crystal & system & functional & Wiberg bond index (WBI) for the Zr-N bond to the departing group & central Zr atomic charge (IAO) [e] & charge of the departing N atom in the intrinsic atomic orbital basis [e] \\
\hline
second intermediate in the aqueous cleavage of the Zr-N bond of ZrF3-NH2 (a cluster model of the oxidised surface of a nitride of Zr) by HF2⁻ & 3 further explicit waters, etchant at 1 mol/L, a path on which the metal first binds the new group; at this point: with the bond whole and a new group other than water on the metal & ωB97M-V/SMD//B3LYP-D4 & 0.34 & 1.89 & -0.81 \\